α-quartz silicon dioxide, Al–H defect pair (Al_Si–H_i), most stable geometry for each charge state by DFT-r2SCAN (remark: not checked against measurements) -> relaxation volume in charge state 0 10.6 Å3, formation energy sensitivity to equibiaxial tensile strain in the (001) plane for the defect with charge 0, ∂E_form/∂ε -51 meV/%, strain sensitivity of the defect formation energy under [100] uniaxial tensile stress, signed minimum over orientations (q = 0) -39 meV/%, highest slope of formation energy vs. tensile strain among defect orientations, uniaxial stress along [100], charge 0 -3 meV/%
polar orthorhombic (Pca21) ZrO2 with Y on 12.5% of the cation sites and compensating vacancies on 3.12% of the O sites, (001) film at +2% biaxial strain, one quasi-random Zr28Y4O62 cell, uniform polarization reversal with the polar and spacer layers swapping roles by DFT (LDA) (remark: the same calculation in r2SCAN+rVV10 missed its lab check; a more distorted form of the stress-free polar phase is lower; real films switch at far lower fields) -> intrinsic coercive field for forward switching, from the steepest slope of the energy path 5.4 MV/cm, Ec,int from the path's maximum slope, backward direction 4.0 MV/cm
HCl adsorbed on Si-terminated PtSi(011) (b < a < c) precovered with 7.6 Pt nm⁻², in-plane cell area 1.58 nm² by r2SCAN+rVV10//rev-vdW-DF2 (remark: the same calculation in rev-vdW-DF2 missed its lab check on clean surfaces; an adsorbed state may be short-lived; the layer has a lower arrangement that the search missed; it binds differently on the clean surface) -> E_ads − E_ads(clean surface), positive if weaker -0.16 eV
titanium trialuminide (TiAl3) (space group I4/mmm), D0₂₂, shear (010)/[100], all other stress components relaxed by RPBE (remark: not checked against measurements) -> engineering shear strain at peak shear stress 24.5 %
amorphous InGaZnO4 of low density (4.75 g/cm³), O atom (neighbours Zn at 1.90 Å (which has 3 O), In at 2.10 Å (5 O), In at 2.10 Å (6 O)), defect-free, quenched sample 6, 1 eV broadening, energy scale calibrated to ZnO's measured peak by r2SCAN with a full core hole (remark: such values missed their lab check; a learned potential made the glass) -> O K-edge absorption onset at a cross section of 0.25 Mb 531.51 eV, normalized first moment of the O K-edge XAS spectrum over 528–548 eV 538.36 eV, O K-edge XANES peak energy (peak 1 of 4) 533.0 eV, energy position of oxygen K-edge XANES peak 2 of 4 536.5 eV, energy of the 3rd of 4 absorption maxima at the oxygen K edge 539.5 eV, photon energy of the 4th of 4 absorption maxima at the oxygen K edge 543.7 eV
gas-phase oxidative addition Ru(cod)(CO)2 + HCl → RuH(cod)Cl(CO)2, cod: 1,5-cyclooctadiene by ωB97X-D3(BJ) -> separation in the product of the chlorine and hydrogen atoms whose bond was cleaved 4.04 angstrom, Mayer bond index for the cleaved Cl-H bond in the product 0.03, new Ru–Cl bond length in the product 2.48 angstrom, MBO(Ru–Cl) for the new bond in the product 0.83, new Ru–H bond length in the product 1.59 angstrom, MBO(Ru–H) for the new bond in the product 0.82
hexagonal germanium oxide, Ti on the Ge site (Ti_Ge), charge +1, spin 1/2, about C1 symmetry, nucleus: O with 1 Ge at 1.85 Å and 1 Ti at 1.99 Å, with the most spin by r2SCAN on HSE06 geometries (remark: a lower, rearranged state exists; in a test radical the isotropic part was over 25% off the all-electron value) -> isotropic hyperfine interaction with the oxygen-17 nucleus -86.6 MHz, anisotropic ¹⁷O hyperfine coupling constant b (A∥ = a + 2b) -111 MHz
Ru(0001), with a quarter layer of O in hcp hollows (2×2), gain peak (mostly the symmetric C-H stretch of CH3 bonded to O) in the infrared difference spectrum (after less before, reacting groups only, field normal to the surface, 20 cm-1 line width) of the step MeOH → OMe* + H* (MeOH dissociates at a bond to H), 1.0 nm² cell by r2SCAN+rVV10 (remark: not checked against measurements; the product may have lower forms) -> IR band strength gained per cell, quoted for a single line with the same peak height 18 km/mol
amorphous In-Ga-Zn oxide (In:Ga:Zn = 3:1:1), O atom (bonded to 3 In; 2.97 Å from the defect) at an O vacancy holding one H (charge +1; as H on metal; the missing O was bonded to 1 In and 2 Ga; nearest metals Ga at 1.9 Å, Ga at 2.2 Å, In at 2.8 Å, In at 3.4 Å and In at 3.5 Å) by LAK on r2SCAN geometries (remark: such values missed their lab check; a learned potential made the glass) -> ¹⁷O quadrupolar coupling constant C_Q 4.02 MHz
PtAl2 (space group Fm-3m), fluorite-type structure, in shear on (111) along [-1-12], other stresses relaxed by DFT-r2SCAN -> relative change in shear-plane spacing at 1.4% shear strain 0.0 %, relative change in shear-plane spacing at 3.5% shear strain -0.1 %, relative change in shear-plane spacing at 7% shear strain -0.6 %, relative change in shear-plane spacing at 8.8% shear strain -1.1 %
zinc-blende carborundum, Te–vacancy defect pair (Te_Si–V_Si), lowest-energy state along the hop path by DFT-HSE06 (remark: a rival form or path lies close; not checked against measurements) -> algebraically smallest eigenvalue of Pij, the elastic dipole tensor, in the +1 charge state with EF at the valence-band edge (positive if the crystal expands) -24.7 eV, middle eigenvalue of the elastic dipole tensor, charge state +1, EF at the valence band maximum (positive for lattice expansion) 3.1 eV, most positive principal value of the elastic dipole tensor for charge state +1, Fermi level pinned at the VBM (positive for an expansive defect) 12.4 eV
protolytic elimination of HCl from AlCl3 + HBr to form AlBrCl2 in the gas phase by r2SCAN-D4//ωB97X-D3(BJ) (remark: the same calculation in ωB97M-V missed its lab check on activation energies; the saddle lies below the separated products) -> enthalpy barrier at 298 K with respect to the free reactants on the singlet potential energy surface -30.2 kJ/mol
the gas-phase dissociative ionization e⁻ + TaCl4(SMe) → TaCl3(SMe)⁺ + Cl + 2 e⁻ by CCSD(T)//ωB97X-D3(BJ) (remark: not checked against measurements) -> 0 K thermochemical limit for the reaction 10.55 eV
the reaction Al(CH3CH(CH2)CH3)(iPr-amd)* → Al(iPr-amd)* + CH3CH(CH2)CH3* on Al/Cu-terminated θ-CuAl2(101), iPr-amd: N,N'-diisopropylacetamidinate by rev-vdW-DF2 (remark: this method missed its lab check) -> activation energy from the adsorbed reactant 0.72 eV
freestanding ZrO2 membrane with (101) faces and 6 cation layers, derived from the tetragonal P42/nmc polymorph, bare slab, Sm-doped in the central layers, 2 Zr replaced and 1 O removed per 45 Å² cell, indexed to a 3.6 × 3.6 × 5.2 Å cell by one-shot HSE06 on r2SCAN+rVV10 orbitals and geometries (remark: not checked against measurements; the doped film is only metastable) -> E_sol(Sm), bixbyite Sm2O3 consumed, monoclinic ZrO2 released -0.219 eV per Sm
O absorbed interstitially below the stepped Rh(211) surface, adsorbate density 5.6 O nm⁻² (4/cell), lowest-energy position of the weakest-bound atom for depths from 2.15 to 4.3 Å, remaining adsorbates on the surface by rev-vdW-DF2 -> wavenumber ν̃ of the lowest of three localised oxygen vibrations in a static lattice 563 1/cm, middle of the three vibrational frequencies of O (host atoms fixed) 586 1/cm, wavenumber ν̃ of the highest of three localised oxygen vibrations in a static lattice 612 1/cm